## a free-standing (101) film of 16 cation layers cut from polar orthorhombic (Pca21) ZrO2, polar axis c, bare, faces named by its polarization as cut
LDA on r2SCAN+rVV10 geometries results
remark: not checked against measurements
E_rel of the parent crystal (reference: bulk monoclinic P21/c): 40.1 meV per cation

## unsupported 8-cation-layer HfO2 (100) slab cleaved from the tetragonal P42/nmc phase, reference cell for hkl: 3.6 × 3.6 × 5.2 Å, adsorbate loading per face: 3 H2O per 37 Å²
r2SCAN on r2SCAN+rVV10 geometries results
remark: not checked against measurements
E_rel of the parent crystal (reference: bulk monoclinic P21/c): 147.5 meV per cation

## unsupported 6-cation-layer Hf0.5Zr0.5O2 (110) slab cleaved from the tetragonal P42/nmc phase, indexed on a 3.6 × 3.6 × 5.2 Å cell, Hf and Zr in alternate planes, 2×1 cell, bare, held to its symmetry
PBEsol on r2SCAN+rVV10 geometries results
remark: not checked against measurements
E_rel of the parent crystal (reference: bulk monoclinic P21/c): 106.6 meV per cation